| Compound | Method | Remark | Radius of the largest interstitial hole, to the nearest nucleus [Å] |
|---|---|---|---|
| asymmetric tilt grain boundary in fcc Ir with tilt axis [111], θ = 38.2° and GB planes (0 1 -1)/(-5 8 -3) | r2SCAN meta-GGA | - | 2.21 |
| asymmetric 35.4° grain boundary (1 -4 1)/(-11 -4 5) (Σ27) in CsCl-type RhAl | r2SCAN meta-GGA | - | 2.10 |
| twin boundary on (31-44) in WC-type TaN | r2SCAN meta-GGA | a lower structure may exist | 2.10 |
| (20-25)/(20-25) symmetric tilt interface with common [1-210] axis between two grains of hcp Os | r2SCAN meta-GGA | a lower structure may exist; may depend on the cell's size | 2.12 |
| antiphase boundary on (0 0 1) with displacement vector 1/2[1 0 0] in fluorite PtAl2 | r2SCAN meta-GGA | - | 2.56 |
| Σ19(532)[-111] symmetric tilt GB in bcc Mo | r2SCAN meta-GGA | - | 2.05 |
| Σ65 (970)[001] symmetric tilt grain boundary in bcc Ta | r2SCAN meta-GGA | may depend on the cell's size | 2.06 |
| Σ11 (995)/(-3 -3 13)[1-10] asymmetric tilt grain boundary in diamond-cubic Si | r2SCAN meta-GGA | - | 2.65 |
| the Σ89 (994)[1-10] symmetric tilt grain boundary in bcc W | r2SCAN meta-GGA | - | 2.17 |
| the Σ17 (410)[001] symmetric tilt grain boundary in bcc Nb | r2SCAN meta-GGA | may depend on the cell's size | 2.33 |
| (11-23)/(11-23) symmetric tilt interface with common [1-100] axis between two grains of hcp Zr | r2SCAN meta-GGA | r2SCAN puts another bulk phase lower; a lower structure may exist; may depend on the cell's size; the boundary is a wide layer | 2.27 |
| Σ27 (115)[1-10] symmetric tilt grain boundary in L12 Al3Sc | r2SCAN meta-GGA | - | 2.25 |